Computed values

formula; case; functional; remark; saddle-point energy with respect to the gaseous reactant [eV]
the reaction Mo(N(CH3)2)4* → Mo(CH3NCH2)(N(CH3)2)3* + H* on Mo(110) precovered with 9.1 C per nm²; 1.75 nm² cell; r2SCAN+rVV10//rev-vdW-DF2; "the same calculation in rev-vdW-DF2 missed its lab check on clean surfaces' barriers; the layer has a lower arrangement that the search missed; the surface itself rearranges; counts from the reactant's rearranged layer; may include a further rebuilding of the surface"; -4.19